Simulation summary

the reaction W(C6H6)* → W(cyclo[CCHCHCHCHCH])* + H* on W(110) by harmonic transition-state theory on r2SCAN+rVV10//rev-vdW-DF2 (remark: the same calculation in rev-vdW-DF2 missed its lab check on barriers; an adsorbate's ring lies on the surface, and has nearly left its metal) -> log10 of the forward rate coefficient in s⁻¹ at 200 °C 4.9, log10 of the forward rate coefficient in s⁻¹ at 300 °C 6.4, log10 of the forward rate coefficient in s⁻¹ at 400 °C 7.5, log10 kb (s⁻¹ per site, unit coverages) at 300 °C -0.2